DFT results

With DD-r²SCAN, we obtain for the (Ta_Hf + H_i) complex in HfZrO4 in Pc (total magnetic moment 0 μB for q = +2 and 1 μB for q = +1) (remark: one charge is never the lowest (negative U); the pair isn't bound at some charges; such barriers missed their lab check, and real ones can be far lower) a non-radiative electron-capture barrier by Marcus theory, starting from charge state +2 of 0.09 eV. With B2GP-PLYP-D3(BJ)//ωB97X-D3(BJ), we obtain for the gas-phase dissociative electron attachment e⁻ + InMe3(C2H4) → InMe2(C2H4)⁻ (as loosely held pieces) + CH3 (remark: not checked against measurements) a thermodynamic energy threshold E_thr at 0 K of 1.59 eV. With HISS, we obtain for an oxygen vacancy near the a-SiO2/β-Ga2O3(010) interface (2.4 Å into the β-Ga2O3 layer from interface 1, site with 4 gallium neighbours) (remark: one site in one model; the same calculation in HSE06 missed its lab check) a U_eff = E(q+1) + E(q−1) − 2E(q) at q = +1 of -0.78 eV. With r²SCAN ΔSCF on r²SCAN+rVV10 geometries, we obtain for a surface O atom (bonded to 2 Zn, and to W of the adsorbate; level with the adsorbate-free surface's top heavy atom) beside the adsorbed product of the step WF5* → WF4* + F* (earlier: WF6 dissociates at its bond to F) on bare wurtzite ZnO(10-10) (coverage 0.75 per nm²) (remark: its lab check passed, but had no case like this; the product may have lower forms) an O 1s CLS in the initial-state approximation, relative to the substrate peak of 0.77 eV. Calculations on an O atom (bonded to 1 In and 2 Ga at 1.88 to 2.11 Å) in amorphous In-Ga oxide (In:Ga = 3:1) (defect-free, quenched sample 6) with LAK on r²SCAN geometries (remark: such values missed their lab check; a learned potential made the glass) yield a ¹⁷O QCC (C_Q) of 2.69 MHz. With HSE06 hybrid DFT, we obtain for Na on Cu's site next to interstitial H in Cu2O in Pn-3m (in its lowest form at each charge) (remark: not checked against measurements) a P_min (q = +1, EF at VBM), lowest principal value of the elastic dipole tensor Pij (P > 0 for expansion) of 6.5 eV, an intermediate principal component of the defect elastic dipole in charge state +1, Fermi energy at the valence-band maximum, positive for a defect that expands the host of 7.1 eV and a largest elastic dipole eigenvalue at charge +1, Fermi energy at the valence-band maximum (positive if the lattice expands) of 10.1 eV. Calculations on Fe interstitial close to the Si(001)/Si4O5N2 interface (0.2 Å into the Si from interface 2, bonded to 1 N + 4 Si at charge +2, bonded to 1 N + 5 Si at charge -1) with HISS (remark: one site in one model; shallow levels aren't counted) yield a q for all EF within the Si band gap of 1 e. Calculations on a C atom (in C2H6Al; bonded to 3 H and Al; one of 2 alike) of the adsorbed product of the step O-H* + AlMe3 → O-AlMe2* + CH4 on α-quartz SiO2(10-10) with 7.6 vicinal silanols per nm² (coverage 0.76 per nm²) with r²SCAN on r²SCAN+rVV10 geometries (remark: the product may have lower forms) yield a ground-state Bader charge of C of -0.76 e, an atoms-in-molecules (AIM) charge on C with the core vacancy present and its charge counted of -1.36 e and a change in adsorbate Bader electron population from the ground state to the core-hole state (overestimates electron transfer) of 0.08. Calculations on the gas-phase ligand exchange Cu(P(CH3)3)(acac) + Si2H6 → CuH(P(CH3)3) + CH3C(O)CHC(CH3)OSiH2SiH3 (acac: acetylacetonate) with PW6B95-D3(BJ)//ωB97X-D3(BJ) (remark: not checked against measurements) yield a ΔrH(298 K) of 85.5 kJ mol⁻¹. With HSE06 hybrid DFT, we obtain for the point defect Mo_Mg in cubic Mg3CdTe4 in P-43m (alloy with ordered site occupancies) an emission linewidth at 300 K for electron capture by the +1 charge state of 0.33 eV. Calculations on the (Al_Y + V_O) complex in cubic Y2O3 in Ia-3 (charge -1, spin 1/2, on the Y site with 6 O at a mean 2.28 Å, about C1 symmetry, nucleus: O with 4 Y at 2.25 to 2.34 Å, 4.35 Å from the atom with the most spin) with HSE06 hybrid DFT yield an oxygen-17 hyperfine interaction tensor eigenvalue closest to zero of -5.58 MHz, a ¹⁷O A-tensor eigenvalue of intermediate magnitude of -5.78 MHz, a largest-magnitude principal value of the ¹⁷O hyperfine tensor of -9.73 MHz and a core-polarization contribution to the ¹⁷O isotropic hyperfine coupling constant of 0.85 MHz. With r²SCAN ΔSCF, we obtain for the point defect S_As in zinc-blende AlAs in F-43m (charge +1, atom: Al with 3 As at 2.44 Å and 1 S at 2.47 Å, 2.5 Å from the defect) (remark: such values missed their lab check, which had only other elements; one k-point can split like atoms by about 0.3 eV) a change in aluminum 2p binding energy from its perfect-crystal value of 0.90 eV, an Al 2p initial-state CLS vs. defect-free bulk of 0.85 eV and a ΔEB(Al 2p) due to final-state effects (vs. the pristine host) of 0.05 eV. Calculations on the (B_Ga + Mn_Ga) complex in wurtzite GaN (charge +1, C1 symmetry, local vibrational mode: the 2nd highest of 10) with RPBE at r²SCAN's lattice (remark: may lie within the host's longitudinal optical band) yield a harmonic vibrational frequency of 753 cm⁻¹. Calculations on V at the symmetric [1-210] tilt grain boundary with (10-12) boundary plane in hcp Ru (1 solute atom per 0.69 nm²) with DFT (PBEsol) (remark: only its sign in r2SCAN was checked against measurements) yield a solute-induced change in the work of separation per solute atom in the Rice-Wang model, lowest-energy site on either fracture surface (negative = embrittling) of -0.05 eV. With HSE06 hybrid DFT, we obtain for Ni on In's site in zinc-blende InP in F-43m (in its lowest form at each charge) a ΔEf (q = 0) at a hydrostatic volume change ΔV/V0 = -1.5% of -124 meV, a ΔEf (q = 0) at a hydrostatic volume change ΔV/V0 = +1.5% of 117 meV, a change in defect formation energy at -2% biaxial strain in the (001) plane, most favorable orientation, charge state 0 of -162 meV, a change in defect formation energy at +2% biaxial strain in the (001) plane, most favorable orientation, charge state 0 of 139 meV, a formation enthalpy change of the defect in charge state 0 with uniaxial loading along [110] to -1% strain, preferred orientation of -39 meV and a formation enthalpy change of the defect in charge state 0 with uniaxial loading along [110] to +1% strain, preferred orientation of 35 meV. With DFT (PBEsol), we obtain for polar orthorhombic (Pca21) HfO2 with S on 1.56% of the anion sites (stress-free, Hf32O63S cell) an average clamped static dielectric constant of 22.8, a κ along the long axis a (static, fixed strain) of 20.4, an ε22^S (static) of 25.2 and a static dielectric constant parallel to the polarization axis c at constant strain of 22.6. With HSE06 hybrid DFT, we obtain for the (Al_B + N_B) complex in hexagonal BN (at the measured lattice, charge -1, spin 1/2, about C1 symmetry, nucleus: B with 3 N at 1.48 to 1.50 Å, with the most spin) (remark: this charge is never the stable one; a lower, rearranged state exists; in a test radical the isotropic part was over 25% off the all-electron value) a smallest-magnitude principal value of the ¹¹B hyperfine tensor of 23.4 MHz, an intermediate-magnitude principal value of the ¹¹B hyperfine tensor of 23.6 MHz, a largest-magnitude principal value of the ¹¹B hyperfine tensor of 83.4 MHz and a core-polarization contribution to the ¹¹B isotropic hyperfine coupling constant of -23.9 MHz. Calculations on an isolated Al adatom at an Ta-alloyed B-type step edge on Al(111) (Ta in alternate edge sites) with transition-state theory on r²SCAN+rVV10 (remark: this method missed its lab check on barriers; the added element's arrangement is assumed; the prefactor is assumed, and may be tenfold off) yield an interlayer mass-transport rate per path, exchange mechanism, downward, at 25 °C of 2.6e+10 s⁻¹ and an interlayer mass-transport rate per path, exchange mechanism, downward, at 100 °C of 6.6e+10 s⁻¹. With r²SCAN+rVV10, we obtain for Mg-Zr co-doped wurtzite AlN with 8.33% Mg and 8.33% Zr on the cation sites ((0001) layer, -1% biaxial strain, one quasi-random Al40Mg4Zr4N48 structure, lowest polarization-inversion path found with no constraint on the path, 48 formula units) (remark: not checked against measurements) a ΔEsw (switching barrier) of 83.7 meV per formula unit. With r2SCAN meta-GGA, we obtain for an O atom (bonded to 1 In and 3 Ga; to 3 Ga without the defect; 2.98 Å from the defect) at an O vacancy (charge +2; the missing O was bonded to 1 In and 3 Ga; nearest metals Ga at 2.1 Å, Ga at 2.2 Å, Ga at 2.3 Å, In at 2.5 Å and Ga at 3.1 Å) in non-crystalline In–Ga–Zn oxide with [In]:[Ga]:[Zn] = 1:4:1 (remark: such values missed their lab check; a learned potential made the glass; includes a lasting rearrangement of the glass) a ¹⁷O QCC (C_Q) of 3.44 MHz and a ηQ of 0.54. With PBEsol on r²SCAN geometries, we obtain for the point defect Ge_Si in cubic Mo3Si in Pm-3n (remark: not checked against measurements) a Ge impurity formation energy, referenced to bulk Ge and bulk Si of 0.68 eV. Calculations on the (Fe_Ga + Zn_Ga) complex in beta-Ga2O3 in C2/m (charge +2, spin 3, on the Ga site with 4 O at a mean 1.84 Å and the Ga site with 6 O at a mean 2.00 Å, about C1 symmetry) with HSE06 hybrid DFT (remark: the ground state is unsure) yield a total net spin on iron atoms of 3.61 electrons, a total net spin on gallium atoms of -0.01 electrons, a total net spin on oxygen atoms of 2.40 electrons and a total net spin on zinc atoms of 0.01 electrons. With HSE06 hybrid DFT, we obtain for substitutional N on an O site near the amorphous HfO2/amorphous In3GaZn2O8 interface (layer: amorphous In3GaZn2O8, distance from interface 1: 2.6 Å, bonded atoms: 3 In + 1 Zn) (remark: one site in one model; the glass itself may hold the carrier; includes a wider rearrangement of the stack; not converged with the cell's size; its depth differs with its charge; this method missed its lab check) a +5/+4 trap level above the valence band edge of amorphous In3GaZn2O8 of 1.74 eV, an energy from the +5/+4 transition level up to the amorphous In3GaZn2O8 CBM of 0.53 eV, a +5/+4 trap level above the valence band edge of amorphous HfO2 of 2.05 eV, an energy from the +5/+4 transition level up to the amorphous HfO2 CBM of 3.50 eV, a +4/-1 trap level above the valence band edge of amorphous In3GaZn2O8 of 1.79 eV and an energy from the +4/-1 transition level up to the amorphous In3GaZn2O8 CBM of 0.48 eV. With LAK on r²SCAN geometries, we obtain for the 12 Ga atoms in non-crystalline In–Ga–Zn oxide with [In]:[Ga]:[Zn] = 2:1:3 (pristine, quenched model 3) (remark: such values missed their lab check; a learned potential made the glass) an average magnitude of the ⁷¹Ga quadrupole coupling constant C_Q over all Ga atoms of 13.6 MHz, a magnitude of the ⁷¹Ga quadrupole coupling constant C_Q averaged over the 9 atoms with 4 O nearest neighbors of 13.8 MHz and a magnitude of the ⁷¹Ga quadrupole coupling constant C_Q averaged over the 3 atoms with 5 O nearest neighbors of 13.1 MHz. With TASK on r²SCAN geometries, we obtain for cubic SrTiO3 (Pm-3m) with H/(H+O) = 2.08% (1.0×10²¹ cm⁻³) (without spin-orbit coupling, periodic arrangement of neutral dopant atoms, undoped bulk r2SCAN cell dimensions) (remark: the same calculation in HSE06 missed its lab check) a rigid-band conductivity effective mass of the pure host at the same free-electron density of 0.761 mₑ and a bare plasma frequency ωp of the pristine host under rigid-band n-type doping to the same carrier density of 1.38 eV. With DD-PBE0 on r²SCAN geometries, we obtain for an extra Ru atom in amorphous GeSe (mean over cells' lowest sites) (remark: not checked against measurements; a learned potential made the glass; charge or spin leaves the guest in some cells; an electronic state is unsure) a trap level Et − Ev (+3/+4) of 0.04 eV, a trap level Et − Ev (+2/+3) of 0.05 eV and a trap level Et − Ev (−1/0) of 0.89 eV. With DFT (PBEsol), we obtain for disorder due to antisite defects in tetragonal Al3Ti in I4/mmm (D0₂₂, long-range order parameter S = 0.75 (S = 1 fully ordered, S = 0 random), ferromagnetic starting moments) (remark: relaxed without spin) an atomic RMSD from ideal lattice sites of 0.06 Å and a maximum principal strain of any cell against the equal-volume ideal crystal, uncertainty up to 2 percentage points of 2.8 %. With RPBE ΔSCF on r²SCAN+rVV10 geometries, we obtain for a surface Ta atom (bonded to H and 5 N; 0.6 Å below the adsorbate-free surface's top heavy atom; one of 3 alike) beside intact adsorbed trisilylamine on bare cubic TaN(100), distorted (coverage 0.65 per nm²) (remark: its lab check passed, but had no case like this; the thin slab distorts; the surface is metastable, as it has a lower form; the slab is probably too thin, so it may be 0.4 eV off; at best metastable, as a reacted form is lower; a bond of the surface opens) a Ta 4f7/2 core-level shift with respect to the substrate line of -0.35 eV. Calculations on a surface Si atom (bonded to H and 3 Si; 1.1 Å below the adsorbate-free surface's top heavy atom) beside reacted EtSH (split into C2H5S (on Si) and H (on Si)) on bare Si(111), with adatoms and rest atoms (2×2) (adsorbate coverage of 0.65 per nm²) with r²SCAN on r²SCAN+rVV10 geometries (remark: the real surface's full reconstruction is left out; other products may be lower) yield a ground-state Bader charge of Si of 0.71 e and an atoms-in-molecules (AIM) charge on Si with the core vacancy present and its charge counted of -0.81 e. Calculations on an O atom (neighbours Ga at 1.86 Å (which has 4 O), Ga at 1.87 Å (3 O), In at 2.27 Å (6 O); 2.2 Å from the defect) at an O vacancy (charge 0; the missing O was bonded to 1 In and 2 Ga; nearest metals Ga at 1.2 Å, In at 2.2 Å, Ga at 2.6 Å, Ga at 2.8 Å and Ga at 3.5 Å) in amorphous In-Ga-O with In:Ga = 1:2 (1 eV broadening, energies calibrated against the measured ZnO peak) with LAK with a full core hole on r²SCAN geometries (remark: not checked against measurements; a learned potential made the glass) yield an O K-edge XAS peak cross-section (1st of 3 peaks) of 1.08 Mb, an O K-edge XAS peak cross-section (peak 2 of 3) of 0.98 Mb and a peak absorption cross section σ_peak at the oxygen K edge (3rd peak out of 3) of 0.61 Mb. With r²SCAN+rVV10, we obtain for layered hexagonal ZnO co-doped with 4.17 cat% Na and 4.17 cat% B, held flat (σ = 0, single SQS configuration, Zn44Na2B2O48) an effective coordination number (ECN) of Zn of 4.1, an average bond distance of Zn to its bonded neighbors of 2.003 Å, an effective coordination number (ECN) of Na of 4.5, an average bond distance of Na to its bonded neighbors of 2.178 Å, an effective coordination number (ECN) of B of 3.0 and an average bond distance of B to its bonded neighbors of 1.421 Å. With r²SCAN+rVV10, we obtain for a Si atom (bonded to 2 H and 2 N, and to O of the surface) of intact adsorbed SiH2(NHtBu)2 on amorphous InGaZnO4 with a surface OH density of 6.9 nm⁻² (adsorbate coverage of 0.43 per nm²) (remark: one small patch, and a learned potential made the glass; the surface is metastable, as it has a lower form; a bond of the surface opens) a minimum Si–H bond length of 1.54 Å, a largest bonded Si–H distance of 1.55 Å, a minimum Si–N bond length of 1.72 Å, a largest bonded Si–N distance of 1.95 Å, a d(Si–O_surf) of 1.71 Å and a Δz above the uppermost heavy atom of the adsorbate-free surface of 1.1 Å.